At the DFT-PBEsol level, a (10$\bar{1}$0)-oriented V$_{3}$W$_{3}$Ge$_{2}$ surface (R32, rhombohedral) (7.9 Å thick layer) shows a work function of 4.27 eV.

At the DFT-PBEsol level, a neutral C-on-S antisite in LiCNS (Pnma) (32-atom cell) shows a net spin moment of the cell of 2 μB and a largest spin moment on one atom of 0.450 μB.

According to TASK, a neutral Mg antisite on the Sc site in MgSc$_{2}$In (Fm$\bar{3}$m, cubic) (32 atoms/cell) has a density of states within about 0.4 eV of the Fermi level of 0.639 states/eV per atom.

At the r2SCAN+D3(BJ) level, ZrSeHI (R3m) shows an electron effective mass of 0.84 m_e.